Simulation summary

electron-impact fragmentation of AlF$_{3}$(CO) gas into the anion AlF$_{3}$⁻ and the cation CO⁺ by B2GP-PLYP-D3(BJ)//ωB97X-D3(BJ) (remark: not checked against measurements) -> minimum energy thermochemically required for the reaction at 0 K 13.72 eV
dissociative electron attachment to gas-phase LuI$_{3}$ yielding LuI$_{2}$⁻ + I by r²SCAN-D4//ωB97X-D3(BJ) (remark: not checked against measurements) -> minimum energy thermochemically required for the reaction at 0 K 2.18 eV
gas-phase dissociative ionization e⁻ + Ir(allyl)(CO)3 → Ir(CO)3 + allyl⁺ + 2 e⁻ by B2GP-PLYP-D3(BJ)//ωB97X-D3(BJ) (remark: not checked against measurements) -> minimum energy thermochemically required for the reaction at 0 K 11.03 eV
gas-phase EI fragmentation pathway MnCl$_{3}$ + e⁻ → MnCl$_{2}$ + Cl⁺ + 2e⁻ by r²SCAN-D4//ωB97X-D3(BJ) (remark: not checked against measurements) -> minimum energy thermochemically required for the reaction at 0 K 15.26 eV
dissociative electron ionization of gaseous GeH$_{2}$(C$_{2}$H$_{4}$) to GeH$_{2}$⁺ (as an ion–neutral complex), C$_{2}$H$_{4}$ and 2 electrons by r²SCAN-D4//ωB97X-D3(BJ) (remark: not checked against measurements) -> minimum energy thermochemically required for the reaction at 0 K 9.91 eV
gas-phase dissociative electron attachment e⁻ + CF2=CFCH=CH2 → CH2CHCCF2 + F⁻, parent molecule: 1,1,2-trifluoro-1,3-butadiene by r²SCAN-D4//ωB97X-D3(BJ) (remark: not checked against measurements) -> minimum energy thermochemically required for the reaction at 0 K 1.37 eV
reaction SiH$_{2}$F$_{2}$(g) + e⁻ → SiHF$_{2}$⁺(g) + H(g) + 2e⁻ by PBE0-D3(BJ)//ωB97X-D3(BJ) (remark: not checked against measurements) -> minimum energy thermochemically required for the reaction at 0 K 12.37 eV
the gas-phase dissociative ionization e⁻ + SiBr2I2 → SiBrI2⁺ + Br + 2 e⁻ by PBE0-D3(BJ)//ωB97X-D3(BJ) (remark: not checked against measurements) -> minimum energy thermochemically required for the reaction at 0 K 10.97 eV
dissociative electron ionisation of isolated Hf(OH)$_{4}$ (products: Hf(OH)$_{3}$, OH⁺, 2 e⁻) by ωB97M-V//ωB97X-D3(BJ) (remark: not checked against measurements) -> minimum energy thermochemically required for the reaction at 0 K 18.64 eV
gas-phase dissociative ionization e⁻ + Co(MeCp)H → Co(MeCp)⁺ + H + 2 e⁻ by B2GP-PLYP-D3(BJ)//ωB97X-D3(BJ) (remark: not checked against measurements) -> minimum energy thermochemically required for the reaction at 0 K 9.54 eV
gas-phase dissociative electron attachment e⁻ + SiMe3(NMe2) → SiMe3⁻ + NMe2 by CCSD(T)//ωB97X-D3(BJ) (remark: not checked against measurements) -> minimum energy thermochemically required for the reaction at 0 K 3.21 eV
loss of O⁻ from MnOF$_{2}$ on gas-phase electron attachment to leave neutral MnF$_{2}$ by CCSD(T)//ωB97X-D3(BJ) (remark: not checked against measurements; some of this molecule's thresholds have a large triples correction; spin-contaminated) -> minimum energy thermochemically required for the reaction at 0 K 1.24 eV
the gas-phase dissociative ionization e⁻ + BEtCl → BEt⁺ (rearranged) + Cl + 2 e⁻ by B2GP-PLYP-D3(BJ)//ωB97X-D3(BJ) (remark: not checked against measurements) -> minimum energy thermochemically required for the reaction at 0 K 12.57 eV
gas-phase dissociative attachment (e + Zr(OH)$_{3}$ → OH + Zr(OH)$_{2}$⁻) by r²SCAN-D4//ωB97X-D3(BJ) (remark: not checked against measurements) -> minimum energy thermochemically required for the reaction at 0 K 5.17 eV
gas-phase dissociative ionization e⁻ + Mn(EtCp) → Mn + EtCp⁺ + 2 e⁻ by r²SCAN-D4//ωB97X-D3(BJ) (remark: not checked against measurements; a ground state's spin is unsure) -> minimum energy thermochemically required for the reaction at 0 K 10.52 eV
formation of the Nb(O)H⁺/H⁻ ion pair in electron collisions with free Nb(O)H$_{2}$ molecules by ωB97M-V//ωB97X-D3(BJ) (remark: not checked against measurements) -> minimum energy thermochemically required for the reaction at 0 K 9.69 eV